Calculated properties

hydroxylated monoclinic ZrO2(001), with 7.5 bridging OH per nm², reaction O-Ti(NMe2)3* + H2O → O-Ti(NMe2)2(OH)* + HNMe2 (co-reactant's ligand exchange; following O-H* + Ti(NMe2)4 → O-Ti(NMe2)3* + HNMe2; the grafted Ti is bonded to two O and one OH of the surface), 1.07 nm² cell by transition-state theory on r²SCAN+rVV10 (remark: this method missed its lab check on barriers; a higher saddle may lie on the way; a lower path may exist; the barrier may be largely the molecule's release from another site) → base-10 logarithm of the forward reaction rate (s⁻¹ per vacant site) for the gaseous reactant at 1 Torr and 200 °C -6.5, base-10 logarithm of the forward reaction rate (s⁻¹ per vacant site) for the gaseous reactant at 1 Torr and 300 °C -5.0, base-10 logarithm of the forward reaction rate (s⁻¹ per vacant site) for the gaseous reactant at 1 Torr and 400 °C -3.9, log10 of the rate constant (s⁻¹) for reaction from the adsorbed state at 100 °C -9.3, log10 of the rate constant (s⁻¹) for reaction from the adsorbed state at 200 °C -4.6, log10 of the rate constant (s⁻¹) for reaction from the adsorbed state at 300 °C -1.5
α-cristobalite SiO2(101) with 4.9 NH2 per 100 Å², etch step (*O)3Si(NH2) + HF(g) → (*O)3SiF + NH3(g) (HF replacing NH2, with a neighbouring group of the surface as the proton's relay), 1.63 nm² slab model by transition-state theory on HSE06-D3(BJ)//r²SCAN+rVV10 with a CCSD(T) cluster correction (remark: r2SCAN+rVV10 missed its lab check on barriers; the surface is metastable, as it has a lower form) → base-10 logarithm of the reaction rate in s⁻¹ per unoccupied site, starting from the gaseous reactant at 1 Torr and 25 °C -12.3, base-10 logarithm of the reaction rate in s⁻¹ per unoccupied site, starting from the gaseous reactant at 1 Torr and 250 °C -6.5, base-10 logarithm of the reaction rate in s⁻¹ per unoccupied site, starting from the gaseous reactant at 1 Torr and 600 °C -3.5, log10 of the rate constant in s⁻¹ for reaction from the adsorbed state at 25 °C -10.6, log10 of the rate constant in s⁻¹ for reaction from the adsorbed state at 250 °C -1.1, log10 of the rate constant in s⁻¹ for reaction from the adsorbed state at 600 °C 3.9
otherwise adsorbate-free InN(11-20) surface, reaction H2(g) + C2H5* → H* + C2H6(g) (exchange with a surface group; the molecule's H atom bonds to the surface group's C atom, and the rest of the molecule stays on the surface) at a surface In atom, adjacent N-H group, surface supercell of 1.40 nm² by transition-state theory on RPBE//r²SCAN+rVV10 (remark: not checked against measurements) → log₁₀ of the rate of crossing the barrier from the gas, per free site, in s⁻¹, at p = 1 Torr and T = 400 °C -8.1, log₁₀ of the rate of crossing the barrier from the gas, per free site, in s⁻¹, at p = 1 Torr and T = 550 °C -6.0, log₁₀ of the rate of crossing the barrier from the gas, per free site, in s⁻¹, at p = 1 Torr and T = 700 °C -4.6
Si(100)-2×1 slab with the dangling bond of every dimer atom saturated by one H, reaction Si-H* + InCl3 → Si-InCl2* + HCl (ligand exchange on a hydrogen-ended surface), lateral cell size 1.18 nm² by transition-state theory on r²SCAN+rVV10 (remark: not checked against measurements; a higher saddle may lie on the way; other bonds change too) → base-10 logarithm of the forward reaction rate (s⁻¹ per vacant site) for the gaseous reactant at 1 Torr and 100 °C -2.6, base-10 logarithm of the forward reaction rate (s⁻¹ per vacant site) for the gaseous reactant at 1 Torr and 200 °C -1.7, base-10 logarithm of the forward reaction rate (s⁻¹ per vacant site) for the gaseous reactant at 1 Torr and 300 °C -1.1, base-10 logarithm of the forward reaction rate (s⁻¹ per vacant site) for the gaseous reactant at 1 Torr and 400 °C -0.6, log10 of the rate constant (s⁻¹) for reaction from the adsorbed state at 100 °C -0.4, log10 of the rate constant (s⁻¹) for reaction from the adsorbed state at 200 °C 2.4
bare GaP(110), etch step CH2F2(g) → CH2F (on 1 P) + F (on 1 Ga) (CH2F2 breaking its C-F bond), 1.25 nm² cell by transition-state theory on ωB97M-V//r²SCAN+rVV10 (remark: not checked against measurements) → log10 of the rate per vacant site in s⁻¹ for barrier crossing from the gas phase, 1 Torr and 25 °C -10.6, log10 of the rate per vacant site in s⁻¹ for barrier crossing from the gas phase, 1 Torr and 250 °C -5.4, log10 of the rate per vacant site in s⁻¹ for barrier crossing from the gas phase, 1 Torr and 600 °C -2.4, log10 of the rate constant (s⁻¹) from the adsorbed state at 25 °C -6.4, log10 of the rate constant (s⁻¹) from the adsorbed state at 250 °C 1.4, log10 of the rate constant (s⁻¹) from the adsorbed state at 600 °C 5.5
clean (110) surface of GaAs, reaction Ga(CH3)3(g) → Ga(CH3)2* + CH3* (dissociative adsorption; Ga(CH3)2 goes to the Bi atom and CH3 to the Ga atom) at two bonded surface atoms (bare Ga and bare Bi), lateral cell area of 1.35 nm² by transition-state theory on r²SCAN+rVV10 (remark: this method missed its lab check on barriers; a barrierless path may exist) → log₁₀ of the rate of crossing the barrier from the gas, per free site, in s⁻¹, at p = 1 Torr and T = 400 °C 2.0, log₁₀ of the rate of crossing the barrier from the gas, per free site, in s⁻¹, at p = 1 Torr and T = 550 °C 1.7, log₁₀ of the rate of crossing the barrier from the gas, per free site, in s⁻¹, at p = 1 Torr and T = 700 °C 1.4, log10 of the rate constant in s⁻¹ from the adsorbed state at 400 °C 11.2, log10 of the rate constant in s⁻¹ from the adsorbed state at 550 °C 11.5, log10 of the rate constant in s⁻¹ from the adsorbed state at 700 °C 11.7
hydroxylated monoclinic HfO2(-111) surface with terminal and bridging OH densities of 2.3 and 2.3 nm⁻², respectively, reaction Cr(CO)6 → Cr(CO)5* + CO (neutral ligand's displacement), lateral cell area of 1.31 nm² by transition-state theory on RPBE//r²SCAN+rVV10 (remark: not checked against measurements; the barrier may be largely the molecule's release from another site) → log₁₀ of the rate of crossing the barrier from the gas, per free site, in s⁻¹, at p = 1 Torr and T = 100 °C -26.9, log₁₀ of the rate of crossing the barrier from the gas, per free site, in s⁻¹, at p = 1 Torr and T = 200 °C -20.9, log₁₀ of the rate of crossing the barrier from the gas, per free site, in s⁻¹, at p = 1 Torr and T = 300 °C -16.9, log₁₀ of the rate of crossing the barrier from the gas, per free site, in s⁻¹, at p = 1 Torr and T = 400 °C -14.2
H-covered Ge(001)-2×1, reaction SiHCl3(g) + H* → SiHCl2* + HCl(g) (exchange with a surface group; the molecule's Si atom gives one of its own H atoms to the leaving group, and takes the surface's) at a surface Sn atom next to Ge, 2.56 nm² cell by transition-state theory on ωB97M-V//r²SCAN+rVV10 with a CCSD(T) cluster correction (remark: not checked against measurements) → log₁₀ of the rate of crossing the barrier from the gas, per free site, in s⁻¹, at p = 1 Torr and T = 300 °C -12.0, log₁₀ of the rate of crossing the barrier from the gas, per free site, in s⁻¹, at p = 1 Torr and T = 400 °C -9.8, log₁₀ of the rate of crossing the barrier from the gas, per free site, in s⁻¹, at p = 1 Torr and T = 500 °C -8.2, lg(k/s⁻¹), intermediate → TS, at 300 °C -4.0, lg(k/s⁻¹), intermediate → TS, at 400 °C -1.5, lg(k/s⁻¹), intermediate → TS, at 500 °C 0.4
bare germanium (001) wafer surface, 2×1 reconstructed, reaction GeH3CH3(g) → GeH2CH3* + H* (dissociative adsorption) at the two atoms of one dimer (bare Ge and bare Ge), lateral cell area of 2.56 nm² by transition-state theory on r²SCAN+rVV10 (remark: this method missed its lab check on barriers) → log₁₀ of the rate of crossing the barrier from the gas, per free site, in s⁻¹, at p = 1 Torr and T = 300 °C 0.8, log₁₀ of the rate of crossing the barrier from the gas, per free site, in s⁻¹, at p = 1 Torr and T = 400 °C 0.9, log₁₀ of the rate of crossing the barrier from the gas, per free site, in s⁻¹, at p = 1 Torr and T = 500 °C 1.1, log10 of the rate constant in s⁻¹ from the adsorbed state at 300 °C 7.1, log10 of the rate constant in s⁻¹ from the adsorbed state at 400 °C 7.9, log10 of the rate constant in s⁻¹ from the adsorbed state at 500 °C 8.5
clean GaSb(110), reaction Bi(CH3)3(g) → Bi(CH3)2* + CH3* (dissociative adsorption; Bi(CH3)2 goes to the Sb atom and CH3 to the Ga atom) at two bonded surface atoms (bare Ga and bare Sb), 1.58 nm² cell by transition-state theory on HSE06-D3(BJ)//r²SCAN+rVV10 (remark: r2SCAN+rVV10 missed its lab check on barriers; a higher saddle may lie on the way) → log₁₀ of the rate of crossing the barrier from the gas, per free site, in s⁻¹, at p = 1 Torr and T = 400 °C -1.0, log₁₀ of the rate of crossing the barrier from the gas, per free site, in s⁻¹, at p = 1 Torr and T = 550 °C -0.6, log₁₀ of the rate of crossing the barrier from the gas, per free site, in s⁻¹, at p = 1 Torr and T = 700 °C -0.2, log10 of the rate constant in s⁻¹ from the adsorbed state at 400 °C 3.0, log10 of the rate constant in s⁻¹ from the adsorbed state at 550 °C 4.9, log10 of the rate constant in s⁻¹ from the adsorbed state at 700 °C 6.2
clean InAs(111)B-(2×2) surface, reaction Si2H6(g) → SiH3* + SiH3* (dissociative adsorption) at two atoms of one trimer (bare As and bare As), lateral cell area of 1.92 nm² by transition-state theory on r²SCAN+rVV10 (remark: this method missed its lab check on barriers) → log₁₀ of the rate of crossing the barrier from the gas, per free site, in s⁻¹, at p = 1 Torr and T = 400 °C -9.2, log₁₀ of the rate of crossing the barrier from the gas, per free site, in s⁻¹, at p = 1 Torr and T = 550 °C -7.0, log₁₀ of the rate of crossing the barrier from the gas, per free site, in s⁻¹, at p = 1 Torr and T = 700 °C -5.5, log10 of the rate constant in s⁻¹ from the adsorbed state at 400 °C -1.7, log10 of the rate constant in s⁻¹ from the adsorbed state at 550 °C 0.9, log10 of the rate constant in s⁻¹ from the adsorbed state at 700 °C 2.6
a-Al2O3 with 7.2 F/nm², ligand transfer F* + B(CH3)3 → CH3* + BF(CH3)2, which hands CH3 to a top Al atom (originally bonded to 2 O and 2 F), A = 1.11 nm² per surface cell by transition-state theory on rev-vdW-DF2//r²SCAN+rVV10 (remark: r2SCAN+rVV10 missed its lab check on barriers; one patch of a glass that a learned potential made; the surface is metastable, as it has a lower form) → log10 of the rate per vacant site in s⁻¹ for barrier crossing from the gas phase, 1 Torr and 150 °C -4.3, log10 of the rate per vacant site in s⁻¹ for barrier crossing from the gas phase, 1 Torr and 250 °C -3.5, log10 of the rate per vacant site in s⁻¹ for barrier crossing from the gas phase, 1 Torr and 350 °C -3.0, log10 of the rate constant (s⁻¹) from the adsorbed state at 150 °C 3.7, log10 of the rate constant (s⁻¹) from the adsorbed state at 250 °C 5.1, log10 of the rate constant (s⁻¹) from the adsorbed state at 350 °C 6.1
β-Ga2O3(010), hydroxylated, terminal OH 5.8 nm⁻², bridging OH 5.8 nm⁻², reaction O-Sn(OMe)3* + H2O → O-Sn(OH)(OMe)2* + MeOH (co-reactant's ligand exchange; following O-H* + Sn(OMe)4 → O-Sn(OMe)3* + MeOH; the grafted Sn is bonded to two O and one OH of the surface), lateral cell area of 1.37 nm² by transition-state theory on RPBE//r²SCAN+rVV10 (remark: r2SCAN+rVV10 missed its lab check on barriers) → log₁₀ of the rate of crossing the barrier from the gas, per free site, in s⁻¹, at p = 1 Torr and T = 100 °C -10.4, log₁₀ of the rate of crossing the barrier from the gas, per free site, in s⁻¹, at p = 1 Torr and T = 200 °C -7.9, log₁₀ of the rate of crossing the barrier from the gas, per free site, in s⁻¹, at p = 1 Torr and T = 300 °C -6.3, log₁₀ of the rate of crossing the barrier from the gas, per free site, in s⁻¹, at p = 1 Torr and T = 400 °C -5.1, log10 of the rate constant in s⁻¹ from the adsorbed state at 100 °C -2.2, log10 of the rate constant in s⁻¹ from the adsorbed state at 200 °C 0.8
fluorinated wurtzite ZnO(10-10), with 11.9 F per nm², ligand transfer F* + SiH4 → H* + SiH3F, which hands H to a top Zn atom (originally bonded to 4 F and 1 O), 1.34 nm² cell by transition-state theory on rev-vdW-DF2//r²SCAN+rVV10 (remark: r2SCAN+rVV10 missed its lab check on barriers; the surface is metastable, as it has a lower form) → log10 of the rate per vacant site in s⁻¹ for barrier crossing from the gas phase, 1 Torr and 150 °C -3.5, log10 of the rate per vacant site in s⁻¹ for barrier crossing from the gas phase, 1 Torr and 250 °C -2.3, log10 of the rate per vacant site in s⁻¹ for barrier crossing from the gas phase, 1 Torr and 350 °C -1.5, log10 of the rate constant (s⁻¹) from the adsorbed state at 150 °C 3.9, log10 of the rate constant (s⁻¹) from the adsorbed state at 250 °C 5.4, log10 of the rate constant (s⁻¹) from the adsorbed state at 350 °C 6.4
clean Si0.5Ge0.5(001)-2×1, strained to the lattice of Si (−2.0%), reaction Si2H6(g) → Si2H5* + H* (dissociative adsorption; Si2H5 goes to the Ge atom and H to the Si atom) at the two atoms of one dimer (bare Si and bare Ge), 2.36 nm² cell by transition-state theory on rev-vdW-DF2//r²SCAN+rVV10 (remark: r2SCAN+rVV10 missed its lab check on barriers; one random arrangement of the alloy) → log₁₀ of the rate of crossing the barrier from the gas, per free site, in s⁻¹, at p = 1 Torr and T = 400 °C 3.1, log₁₀ of the rate of crossing the barrier from the gas, per free site, in s⁻¹, at p = 1 Torr and T = 600 °C 2.8, log₁₀ of the rate of crossing the barrier from the gas, per free site, in s⁻¹, at p = 1 Torr and T = 800 °C 2.7, log₁₀ of the rate of crossing the barrier from the gas, per free site, in s⁻¹, at p = 1 Torr and T = 1000 °C 2.7, log10 of the rate constant in s⁻¹ from the adsorbed state at 400 °C 8.9, log10 of the rate constant in s⁻¹ from the adsorbed state at 600 °C 9.5
bare TiN(100), reaction MeOH → OMe* + H* (dissociative adsorption), 1.16 nm² cell by transition-state theory on rev-vdW-DF2//r²SCAN+rVV10 (remark: r2SCAN+rVV10 missed its lab check on barriers; its electronic state is in doubt) → log₁₀ of the rate of crossing the barrier from the gas, per free site, in s⁻¹, at p = 1 Torr and T = 300 °C 4.9, log₁₀ of the rate of crossing the barrier from the gas, per free site, in s⁻¹, at p = 1 Torr and T = 400 °C 4.4, log10 of the rate constant in s⁻¹ from the adsorbed state at 100 °C 9.2, log10 of the rate constant in s⁻¹ from the adsorbed state at 200 °C 9.9, log10 of the rate constant in s⁻¹ from the adsorbed state at 300 °C 10.3, log10 of the rate constant in s⁻¹ from the adsorbed state at 400 °C 10.7